Simulation summary

compound, symmetry, system, theory, remark, result
pre-reaction complex of the gas-phase protolysis In(CH₃)₃ + (CH₃)₃CNH₂ → In((CH₃)₃CNH)(CH₃)₂ + CH₄, -, singlet, PBE0-D3(BJ)//ωB97X-D3(BJ), not checked against measurements, enthalpy at 298 K relative to the separated reactants -72.4 kJ/mol
carbon (C), "Fd3̄m, No. 227", "Cᵢ, net spin 1 μB at charge -1 and 0 μB at charge -2, in a metastable form at charge -2", HISS, "one charge would lose its carrier to a band; such barriers missed their lab check, and real ones can be far lower", classical capture barrier from the configuration-coordinate curves (electron capture at charge -1) 0.04 eV; Marcus capture barrier (electron capture at charge -1) 0.04 eV
hexagonal gallium mononitride, -, "S(N)–Va(Ga) complex, charge 0, spin 1, about C1 symmetry, nucleus: Ga with 4 N at 1.93 to 1.96 Å, 1.93 Å from the atom with the most spin, the higher in isotropic coupling's size of 2 such", HSE06, the isotropic part lacks core polarization, principal ⁶⁹Ga hyperfine value (smallest in size) -49.3 MHz; principal ⁶⁹Ga hyperfine value (middle in size) -50.4 MHz; principal ⁶⁹Ga hyperfine value (largest in size) -51.0 MHz
the reaction Co(EtCp)2* → Co(EtCp)* + (EtCp)* on Si-terminated CoSi2(111) precovered with 4.7 I per nm², -, 1.49 nm² cell, rev-vdW-DF2, this method missed its lab check on clean surfaces' barriers; DFT didn't follow the whole path; the clean surface's value is doubtful, "energy of the transition state less that on the clean surface, both relative to the gas 0.60 eV"
fluorinated monoclinic ZrO₂(1̄11) at a coverage of 18.0 F nm⁻², -, "recoil ejection of O from the surface, kick 25° from the outward normal at a random open azimuth to the O atom, which has 3 O-Zr bonds to the surface and lies 1.89 Å below the highest atom, 1.33 nm² cell at 0 K", r2SCAN, -, mean length of its O-Zr bonds to the surface (before the kick) 2.06 Å; Bader charge of the kicked O (before the kick) -1.26 e; mean Bader charge of the Zr bonded to it (before the kick) 2.75 e
zinc monoxide (ZnO), "P6₃mc, No. 186", "As_O at the perfect basal screw dislocation, Burgers vector 1/3⟨11-20⟩, line along ⟨11-20⟩, core structure: shuffle set, in the middle of a six-membered ring, one defect per 12.9 Å of line", HSE06 on r²SCAN geometries, "the same calculation in r2SCAN missed its lab check in Si; the core shifts or is rebuilt, so it depends on the defects' spacing", "binding energy to the dislocation (positive if they attract, Fermi level 0.03 eV above the valence band) 3.05 eV; binding energy to the dislocation (positive if they attract, Fermi level 2.46 eV above the valence band) 1.18 eV"
α-aluminium oxide, "R3̄c, No. 167", "N(O)–Cuᵢ complex, charge +1, spin 1/2, about C1 symmetry, nucleus: Al with 5 O at 1.87 to 1.98 Å and 1 N at 1.99 Å, 3.6 Å from the atom with the most spin", HSE06, the isotropic part lacks core polarization, principal ²⁷Al hyperfine value (smallest in size) 14.6 MHz; principal ²⁷Al hyperfine value (middle in size) 14.8 MHz; principal ²⁷Al hyperfine value (largest in size) 20.8 MHz
"Ge(100)-(2×1), with one OH and one H on each dimer, and every OH on the same side of the row", -, "surface Ge atom (bonded to H and 2 Ge, and to N of the adsorbate; 1.7 Å below the adsorbate-free surface's top heavy atom) beside reacted NF3 (split into F2N (on Ge) and F (on Ge)), coverage 0.78 per nm²", PBEsol ΔSCF on r²SCAN+rVV10 geometries, a 3p hole stands in for the 3d one; other products may be lower, "core-level Ge 3d5/2 binding energy (from the vacuum level of the adsorbate-free surface, calibrated to one measured line) 34.59 eV; core-level Ge 3d5/2 binding-energy shift (relative to the substrate's own line) 0.72 eV"